First-principles data

AgBiNi2Pd4 (P4/mmm) | PET-OMat-S (machine-learned potential) | C44: 54.69 GPa | highest Gamma-point phonon wavenumber of the calculated cell: 197.8 cm-1 | enthalpy of mixing ΔH_mix from the P4/mmm end members Pd6AgBi and Ni6AgBi: 22.90 meV atom⁻¹ | Poisson's ratio (Hill): 0.370 | longitudinal wave velocity of the polycrystalline aggregate: 4.094 km/s | polycrystalline shear wave velocity: 1.859 km/s
Ir2NiPd (R-3m) | MACE-MPA-0 (machine-learned potential) | C44: 98.43 GPa | Poisson's ratio (Hill): 0.312 | longitudinal wave velocity of the polycrystalline aggregate: 5.215 km/s | polycrystalline shear wave velocity: 2.724 km/s | Debye temperature from elastic wave velocities: 378.3 K